Simulation summary

Within r²SCAN, an In atom (bonded to 6 O; 3.03 Å from the defect) at an O vacancy holding one H (charge -1; as H on metal; the missing O was bonded to 1 In and 2 Ga; nearest metals Ga at 1.8 Å, Ga at 2.0 Å, In at 2.4 Å, Ga at 2.8 Å and In at 3.1 Å) in amorphous indium gallium oxide with an atomic In:Ga ratio of 2:1 (remark: such values missed their lab check, which had only other elements; a learned potential made the glass; it may ionize in a larger cell; metals trap two of the electrons, and in HSE06 such forms are almost never as stable as charge +1) is found to have a quadrupole coupling C_Q of ¹¹⁵In of -153 MHz and a field-gradient asymmetry η of 0.48.
Within LAK on r2SCAN geometries, an In atom (bonded to 6 O; 3.26 Å from the defect) at an O vacancy holding one H (charge -1; as H on metal; the missing O was bonded to 1 In, 1 Ga and 2 Zn; nearest metals Ga at 2.0 Å, Zn at 2.1 Å, Zn at 2.1 Å, In at 2.5 Å and Ga at 3.3 Å) in amorphous In-Ga-Zn oxide (In:Ga:Zn = 3:1:2) (remark: such values missed their lab check, which had only other elements; a learned potential made the glass; it may ionize in a larger cell; metals trap two of the electrons, and in HSE06 such forms are almost never as stable as charge +1) is found to have a quadrupole coupling C_Q of ¹¹⁵In of -183 MHz.
Within LAK on r2SCAN geometries, an In atom (bonded to 5 O at 2.03 to 2.41 Å) in amorphous indium zinc oxide with an atomic In:Zn ratio of 2:1 (defect-free, melt-quenched sample 5) (remark: such values missed their lab check, which had only other elements; a learned potential made the glass) is found to have a quadrupole coupling C_Q of ¹¹⁵In of -206 MHz.
Within HSE06 on r2SCAN geometries, an In atom (bonded to 6 O; 3.24 Å from the defect) at an O vacancy holding one H (charge -1; as H on metal; the missing O was bonded to 2 In and 2 Zn; nearest metals Zn at 1.7 Å, In at 1.9 Å, Zn at 2.2 Å, In at 2.4 Å and Zn at 3.3 Å) in amorphous multicomponent oxide with In, Ga and Zn cations in a mole ratio of 3:1:1 (remark: such values missed their lab check, which had only other elements; a learned potential made the glass; it may ionize in a larger cell; metals trap two of the electrons, and in HSE06 such forms are almost never as stable as charge +1; the sign means little, as η is near 1) is found to have a quadrupole coupling C_Q of ¹¹⁵In of -199 MHz.
Within HSE06 on r2SCAN geometries, an In atom (bonded to 5 O; 3.73 Å from the defect) at an O vacancy holding one H (charge +1; as H on metal; the missing O was bonded to 1 In and 2 Ga; nearest metals Ga at 1.7 Å, Ga at 2.1 Å, In at 2.5 Å, Ga at 3.0 Å and Zn at 3.6 Å) in amorphous multicomponent oxide with In, Ga and Zn cations in a mole ratio of 3:2:1 (remark: such values missed their lab check, which had only other elements; a learned potential made the glass; the sign means little, as η is near 1) is found to have a quadrupole coupling C_Q of ¹¹⁵In of -162 MHz.
Within LAK on r2SCAN geometries, an In atom (bonded to 5 O; 3.24 Å from the defect) at an O vacancy holding one H (charge -1; as H on metal; the missing O was bonded to 1 In, 1 Ga and 1 Zn; nearest metals In at 1.8 Å, Zn at 2.1 Å, Ga at 2.3 Å, In at 3.2 Å and In at 3.3 Å) in amorphous In-Ga-Zn oxide (In:Ga:Zn = 2:3:1) (remark: such values missed their lab check, which had only other elements; a learned potential made the glass; it may ionize in a larger cell; metals trap two of the electrons, and in HSE06 such forms are almost never as stable as charge +1; includes a lasting rearrangement of the glass) is found to have a quadrupole coupling C_Q of ¹¹⁵In of 137 MHz.
An In atom (bonded to 5 O; to 6 O without the defect; 2.33 Å from the defect) at an O vacancy (charge 0; the missing O was bonded to 3 In and 1 Ga; nearest metals Ga at 1.6 Å, In at 2.0 Å, In at 2.3 Å, In at 2.7 Å and Ga at 3.4 Å) in amorphous indium gallium oxide with an atomic In:Ga ratio of 3:1 was studied in HSE06 on r2SCAN geometries (remark: such values missed their lab check, which had only other elements; a learned potential made the glass; it may ionize in a larger cell), where its quadrupole coupling C_Q of ¹¹⁵In equals 181 MHz.
Within r²SCAN, an In atom (bonded to 5 O and 1 H; to 6 O without the defect; 2.07 Å from the defect) at an O vacancy holding one H (charge +1; as H on metal; the missing O was bonded to 1 In and 2 Ga; nearest metals Ga at 1.6 Å, In at 2.3 Å, Ga at 2.7 Å, Ga at 2.9 Å and Ga at 3.2 Å) in amorphous indium gallium oxide with an atomic In:Ga ratio of 1:5 (remark: such values missed their lab check, which had only other elements; a learned potential made the glass; includes a lasting rearrangement of the glass) is found to have a quadrupole coupling C_Q of ¹¹⁵In of 84 MHz and a field-gradient asymmetry η of 0.89.
An In atom (bonded to 5 O; 3.46 Å from the defect) at interstitial H (charge -1; as a hydroxyl; nearest metals In at 2.4 Å, In at 2.7 Å, In at 2.8 Å, In at 2.8 Å and Zn at 3.2 Å) in amorphous indium zinc oxide with an atomic In:Zn ratio of 5:1 was studied in r²SCAN (remark: such values missed their lab check, which had only other elements; a learned potential made the glass; it may ionize in a larger cell; metals trap two of the electrons, and in HSE06 such forms are almost never as stable as charge +1; includes a lasting rearrangement of the glass; the sign means little, as η is near 1), where its quadrupole coupling C_Q of ¹¹⁵In equals -106 MHz and its field-gradient asymmetry η equals 0.96.
An In atom (bonded to 5 O; 3.83 Å from the defect) at an O vacancy with one H 2.1 Å away (charge -1; as H on metal; the missing O was bonded to 2 Ga and 1 Zn; the metals nearest to the vacant site are Ga at 1.4 Å, Ga at 1.4 Å, Zn at 1.9 Å, Ga at 3.8 Å and In at 3.8 Å) in amorphous InGaZnO4 of low density (5.24 g/cm³) was studied in r²SCAN (remark: such values missed their lab check, which had only other elements; a learned potential made the glass; metals trap two of the electrons, and in HSE06 such forms are almost never as stable as charge +1), where its quadrupole coupling C_Q of ¹¹⁵In equals 260 MHz and its field-gradient asymmetry η equals 0.37.
Within LAK on r2SCAN geometries, an In atom (bonded to 6 O at 2.18 to 2.29 Å) in amorphous In2O3 (defect-free, melt-quenched sample 5) (remark: such values missed their lab check, which had only other elements; a learned potential made the glass) is found to have a quadrupole coupling C_Q of ¹¹⁵In of 171 MHz.
Within r²SCAN, an In atom (bonded to 6 O; 2.66 Å from the defect) at interstitial H (charge +1; as a hydroxyl; nearest metals Zn at 2.4 Å, Zn at 2.4 Å, In at 2.5 Å, In at 2.6 Å and In at 2.7 Å) in amorphous multicomponent oxide with In, Ga and Zn cations in a mole ratio of 2:1:3 (remark: such values missed their lab check, which had only other elements; a learned potential made the glass) is found to have a quadrupole coupling C_Q of ¹¹⁵In of -149 MHz and a field-gradient asymmetry η of 0.88.
An In atom (bonded to 6 O; 3.33 Å from the defect) at interstitial H (charge -1; as H on metal; nearest metals Zn at 1.6 Å, Zn at 1.7 Å, In at 3.3 Å, Zn at 3.5 Å and In at 3.6 Å) in amorphous indium zinc oxide with an atomic In:Zn ratio of 1:1 was studied in r²SCAN (remark: such values missed their lab check, which had only other elements; a learned potential made the glass; usually not the lowest form at this charge; the sign means little, as η is near 1), where its quadrupole coupling C_Q of ¹¹⁵In equals 208 MHz and its field-gradient asymmetry η equals 0.90.
An In atom (neighbours O at 2.16, 2.25, 2.31, 2.33 and 2.34 Å; H at 1.87 Å; nearest metal Zn at 2.88 Å; 1.87 Å from the defect) at an O vacancy holding one H (charge -1; as H on metal; the missing O was bonded to 1 In, 1 Ga and 1 Zn; nearest metals Ga at 1.8 Å, Zn at 1.9 Å, Zn at 2.5 Å, In at 2.7 Å and Ga at 3.6 Å) in amorphous multicomponent oxide with In, Ga and Zn cations in a mole ratio of 2:1:2 was studied in r²SCAN (remark: such values missed their lab check, which had only other elements; a learned potential made the glass; it may ionize in a larger cell; metals trap two of the electrons, and in HSE06 such forms are almost never as stable as charge +1), where its quadrupole coupling C_Q of ¹¹⁵In equals -154 MHz and its field-gradient asymmetry η equals 0.41.
An In atom (bonded to 6 O; 3.69 Å from the defect) at interstitial H (charge -1; as H on metal; nearest metals Zn at 1.6 Å, Zn at 1.7 Å, Zn at 2.0 Å, Zn at 2.6 Å and Zn at 3.4 Å) in amorphous In-Zn oxide (In:Zn = 1:3) was studied in HSE06 on r2SCAN geometries (remark: such values missed their lab check, which had only other elements; a learned potential made the glass; usually not the lowest form at this charge), where its quadrupole coupling C_Q of ¹¹⁵In equals -241 MHz.
An In atom (bonded to 6 O at 2.14 to 2.48 Å) in amorphous multicomponent oxide with In, Ga and Zn cations in a mole ratio of 4:1:1 (defect-free, melt-quenched sample 7) was studied in r2SCAN with semicore states (remark: such values missed their lab check, which had only other elements; a learned potential made the glass), where its quadrupole coupling C_Q of ¹¹⁵In equals 208 MHz.
Within LAK on r2SCAN geometries, an In atom (bonded to 6 O at 2.09 to 2.36 Å) in amorphous multicomponent oxide with In, Ga and Zn cations in a mole ratio of 1:2:1 (defect-free, melt-quenched sample 5) (remark: such values missed their lab check, which had only other elements; a learned potential made the glass) is found to have a quadrupole coupling C_Q of ¹¹⁵In of 237 MHz.
Within HSE06 on r2SCAN geometries, an In atom (bonded to 6 O; 3.80 Å from the defect) at an O vacancy holding one H (charge +1; as H on metal; the missing O was bonded to 2 In and 2 Zn; nearest metals Zn at 1.9 Å, In at 2.1 Å, In at 2.2 Å, Zn at 2.7 Å and Zn at 3.4 Å) in amorphous In-Zn oxide (In:Zn = 1:2) (remark: such values missed their lab check, which had only other elements; a learned potential made the glass; includes a lasting rearrangement of the glass) is found to have a quadrupole coupling C_Q of ¹¹⁵In of -179 MHz.
An In atom (bonded to 5 O at 2.08 to 2.28 Å) in amorphous In-Ga-Zn oxide (In:Ga:Zn = 1:1:4) (defect-free, quenched sample 6) was studied in r2SCAN with semicore states (remark: such values missed their lab check, which had only other elements; a learned potential made the glass), where its quadrupole coupling C_Q of ¹¹⁵In equals 196 MHz.
Within r²SCAN, an In atom (bonded to 6 O; to 5 O without the defect; 3.72 Å from the defect) at an O vacancy (charge +2; the missing O was bonded to 3 In and 1 Ga; nearest metals In at 2.4 Å, In at 2.5 Å, Ga at 2.6 Å, In at 2.8 Å and Zn at 3.4 Å) in amorphous In-Ga-Zn oxide (In:Ga:Zn = 5:1:6) (remark: such values missed their lab check, which had only other elements; a learned potential made the glass) is found to have a quadrupole coupling C_Q of ¹¹⁵In of 259 MHz and a field-gradient asymmetry η of 0.43.
An In atom (with a share of the trapped electrons; neighbours O at 2.09, 2.12, 2.25 and 2.30 Å; nearest metal In at 2.82 Å; 2.74 Å from the defect) at interstitial H (charge -1; as a hydroxyl; nearest metals Ga at 2.5 Å, Ga at 2.6 Å, In at 2.7 Å, In at 3.2 Å and Ga at 3.2 Å) in amorphous indium gallium oxide with an atomic In:Ga ratio of 1:2 was studied in LAK on r2SCAN geometries (remark: such values missed their lab check, which had only other elements; a learned potential made the glass; metals trap two of the electrons, and in HSE06 such forms are almost never as stable as charge +1; the sign means little, as η is near 1), where its quadrupole coupling C_Q of ¹¹⁵In equals 192 MHz and its field-gradient asymmetry η equals 0.96.
Within LAK on r2SCAN geometries, an In atom (with a share of the trapped electrons; neighbours O at 2.04, 2.29, 2.41 and 2.55 Å; nearest metal In at 2.98 Å; 2.51 Å from the defect) at interstitial H (charge -1; as a hydroxyl; nearest metals In at 2.5 Å, In at 2.6 Å, In at 2.7 Å, In at 2.7 Å and In at 3.0 Å) in amorphous In-Ga-Zn oxide (In:Ga:Zn = 10:1:1) (remark: such values missed their lab check, which had only other elements; a learned potential made the glass; it may ionize in a larger cell; metals trap two of the electrons, and in HSE06 such forms are almost never as stable as charge +1; includes a lasting rearrangement of the glass) is found to have a quadrupole coupling C_Q of ¹¹⁵In of -530 MHz and a field-gradient asymmetry η of 0.20.
An In atom (bonded to 5 O; 2.81 Å from the defect) at an O vacancy holding two H (charge 0; as two H on metals; the missing O was bonded to 3 In and 1 Zn; nearest metals Zn at 2.3 Å, In at 2.3 Å, In at 2.4 Å, In at 2.5 Å and In at 3.0 Å) in amorphous multicomponent oxide with In, Ga and Zn cations in a mole ratio of 1:3:6 was studied in HSE06 on r2SCAN geometries (remark: such values missed their lab check, which had only other elements; a learned potential made the glass), where its quadrupole coupling C_Q of ¹¹⁵In equals -167 MHz.
Within LAK on r2SCAN geometries, an In atom (neighbours O at 2.07, 2.10, 2.14, 2.25 and 2.31 Å; nearest metal Ga at 3.28 Å; 3.21 Å from the defect) at an O vacancy (charge +2; the missing O was bonded to 3 In; nearest metals In at 2.7 Å, In at 2.7 Å, Ga at 2.8 Å, In at 2.9 Å and In at 3.2 Å) in amorphous indium gallium oxide with an atomic In:Ga ratio of 1:1 (remark: such values missed their lab check, which had only other elements; a learned potential made the glass) is found to have a quadrupole coupling C_Q of ¹¹⁵In of 160 MHz and a field-gradient asymmetry η of 0.19.
Within r²SCAN, an In atom (bonded to 6 O; 3.55 Å from the defect) at an O vacancy holding one H (charge -1; as H on metal; the missing O was bonded to 1 In and 2 Ga; nearest metals Ga at 1.8 Å, Ga at 2.0 Å, In at 2.5 Å, Zn at 3.3 Å and Ga at 3.4 Å) in amorphous multicomponent oxide with In, Ga and Zn cations in a mole ratio of 1:4:1 (remark: such values missed their lab check, which had only other elements; a learned potential made the glass; it may ionize in a larger cell; metals trap two of the electrons, and in HSE06 such forms are almost never as stable as charge +1) is found to have a quadrupole coupling C_Q of ¹¹⁵In of 135 MHz and a field-gradient asymmetry η of 0.32.